When bulk CdTe (zinc blende, F-43m) is measured, the band gap is 1.5 eV. According to HSE06@PBE, the (110) zinc-blende CdTe surface in F-43m, No. 216 (9.4 Å thick) has a calculated band gap of 2.0 eV.
At the SCAN level, Si3 Sn1 in Fmm2, No. 42 shows a calculated band gap of 0.3 eV.
Measurements on Cd1 O1 (Fm-3m) find an optical gap of 2.29 eV (polycrystal, direct, Burstein-shifted, electron concentration 0.9 to 1.6e20 cm-3, photocurrent quantum yield spectra). At the DFT-r2SCAN level, the (001) Cd1 O1 surface in Fm-3m, No. 225 (14.1 Å thick) shows a calculated band gap of 0.2 eV.
According to PBE+D3(BJ), the (100) surface of BaCdPF in P4/nmm (6.6 Å film) has a calculated band gap of 0.9 eV.
According to LAK, LaY3Zr4O14 in R-3m has a calculated band gap of 3.8 eV.
According to PBE+D3, the (100) cotunnite-type CaH₂ surface (8.9 Å thick) has a calculated band gap of 3.2 eV.
In experiments on bulk As2 Pt1 (Pa-3), the band gap is 0.8 eV (thermal gap). At the optB88-vdW level, the (001) As2 Pt1 surface in C2/m, No. 12 (11.0 Å thick) shows a calculated band gap of 0.0 eV.
At the DFT-PBE level, a (100)-oriented slab of C1 Ca1 O1 (~9 Å thick) shows a calculated band gap of 0.0 eV.